Formula  System  Method  Remark  Result
amorphous In-Ga-Zn oxide (In:Ga:Zn = 5:1:3)  O atom (neighbours Zn at 1.88 Å (which has 4 O), Zn at 1.91 Å (4 O), In at 2.07 Å (5 O); 3.73 Å from the defect) at an O vacancy (charge 0; the missing O was bonded to 3 In; nearest metals In at 2.0 Å, Zn at 2.2 Å, In at 2.4 Å, In at 2.5 Å and In at 2.9 Å)  r2SCAN ΔSCF  not checked against measurements; a learned potential made the glass; the structure isn't a minimum in HSE06; it may ionize in a larger cell  core-electron binding energy shift ΔCEBE of O 1s from the O mean in the defect-free film -1.00 eV
non-crystalline In–Ga–Zn oxide with [In]:[Ga]:[Zn] = 2:2:1  O atom (neighbours Ga at 1.85 Å (which has 4 O), Ga at 1.96 Å (5 O), In at 2.09 Å (6 O)), defect-free, quenched sample 6  HSE06 ΔSCF on r2SCAN geometries  not checked against measurements; a learned potential made the glass  core-electron binding energy shift ΔCEBE of O 1s from the O mean in the defect-free film -0.05 eV
amorphous In-Ga-Zn oxide (In:Ga:Zn = 1:1:2)  O atom (neighbours Zn at 1.89 Å (which has 4 O), Ga at 1.92 Å (4 O), Ga at 1.95 Å (4 O), Zn at 2.09 Å (4 O)), defect-free, quenched sample 6  r2SCAN ΔSCF  not checked against measurements; a learned potential made the glass  core-electron binding energy shift ΔCEBE of O 1s from the O mean in the defect-free film 1.47 eV
amorphous indium-gallium oxide (3:1 In:Ga)  O atom (neighbours Ga at 1.86 Å (which has 4 O), Ga at 1.90 Å (4 O), In at 2.14 Å (6 O)), defect-free, quenched sample 1  LAK ΔSCF on r2SCAN geometries  not checked against measurements; a learned potential made the glass  core-electron binding energy shift ΔCEBE of O 1s from the O mean in the defect-free film 0.42 eV
TaN(001)/a-HfO2/TaN(001) stack with 4.8 extra O atoms per nm²  O atom (bonded to 4 Hf at 2.14 to 2.33 Å; 4.2 Å into the amorphous HfO2 from the electrode's outer plane) in a stack  PBEsol ΔSCF on r2SCAN geometries  atoms' shifts narrowly missed their lab check; one small model of the interface; the stack has a lower, rebuilt form; the shift's zero is unsure by a few tenths of an eV  ΔEB(O 1s) relative to the a-HfO2 average taken 3–5.5 Å from the metal electrode 0.16 eV; O 1s ΔBE (initial state only, vs. the a-HfO2 average taken 3–5.5 Å from the metal) 0.12 eV; core-hole screening contribution to the O 1s shift with respect to the average line in the amorphous HfO2 between 3 and 5.5 Å from the metal 0.04 eV
amorphous InGaZnO4 (cooled at 3 K/ps)  O atom (neighbours Zn at 1.98 Å (which has 4 O), In at 2.08 Å (5 O), In at 2.13 Å (5 O), In at 2.54 Å (4 O); 3.09 Å from the defect) at an O vacancy (charge 0; the missing O was bonded to 3 In; nearest metals In at 1.9 Å, In at 2.0 Å, In at 2.1 Å, Zn at 2.9 Å and Ga at 3.4 Å)  LAK ΔSCF on r2SCAN geometries  not checked against measurements; a learned potential made the glass  core-electron binding energy shift ΔCEBE of O 1s from the O mean in the defect-free film -0.42 eV
hydroxylated hexagonal La2O3(0001), with 10.0 OH per nm²  surface O atom (bonded to H and 2 La, and to Hf of the adsorbate; level with the adsorbate-free surface's top heavy atom) beside the adsorbed product of the step O-H* + O-Hf(NEtMe)3* → (O)2Hf(NEtMe)2* + HNEtMe (earlier: Hf(NEtMe)4 binds at O-H and loses NEtMe as HNEtMe), coverage 0.83 per nm²  r2SCAN ΔSCF on r2SCAN+rVV10 geometries  its lab check passed, but had no case like this; one of several forms of this termination; the surface is metastable, as it has a lower form; the substrate's O line converged slowly; the product may have lower forms; a little less sure, as it converged slowly  O 1s core-level shift with respect to the substrate line 2.84 eV; final-state (screening) contribution to the O 1s binding energy shift from the substrate line 1.36 eV
bixbyite In2O3  Pt_In, charge +1, on the In site with 6 O at 2.18 Å, atom: O with 1 Pt at 2.04 Å and 3 In at 2.20 to 2.26 Å, 2.0 Å from the defect  PBEsol ΔSCF on r2SCAN geometries  such values missed their lab check  O 1s core-level shift relative to the perfect crystal 0.79 eV
amorphous indium-gallium oxide (1:2 In:Ga)  O atom (neighbours Ga at 1.91 Å (which has 5 O), Ga at 1.93 Å (4 O), In at 2.21 Å (6 O), In at 2.35 Å (5 O); 2.06 Å from the defect) at an O vacancy (charge +2; the missing O was bonded to 1 In and 2 Ga; nearest metals In at 1.9 Å, Ga at 2.0 Å, Ga at 2.1 Å, In at 3.3 Å and In at 3.4 Å)  LAK ΔSCF on r2SCAN geometries  not checked against measurements; a learned potential made the glass; includes a lasting rearrangement of the glass; without the cell's charged background, about 0.2 eV higher per unit of positive charge  core-electron binding energy shift ΔCEBE of O 1s from the O mean in the defect-free film 0.86 eV
sapphire (Al2O3)  nearest-neighbor H_i–C_Al pair, charge 0, atom: O with 1 C at 1.45 Å and 3 Al at 1.92 to 2.23 Å, 1.4 Å from the defect  HSE06 ΔSCF on r2SCAN geometries  such values missed their lab check  O 1s core-level shift relative to the perfect crystal 1.35 eV
non-crystalline In–Ga–Zn oxide with [In]:[Ga]:[Zn] = 4:2:3  O atom (neighbours Ga at 1.83 Å (which has 4 O), In at 2.11 Å (5 O), In at 2.14 Å (5 O)), defect-free, quenched sample 2  LAK ΔSCF on r2SCAN geometries  not checked against measurements; a learned potential made the glass  core-electron binding energy shift ΔCEBE of O 1s from the O mean in the defect-free film -0.25 eV
F-terminated Si(100)-(2×1) (one F per dimer atom)  O atom (in C7H5CoO2; bonded to C) of reacted CoCp(CO)2 (inserted into a surface Si-Si bond), coverage 0.85 per nm²  PBEsol ΔSCF on r2SCAN+rVV10 geometries  not checked against measurements; other products may be lower  core-level O 1s binding-energy shift (relative to O bonded to C in gaseous CoCp(CO)2) -0.49 eV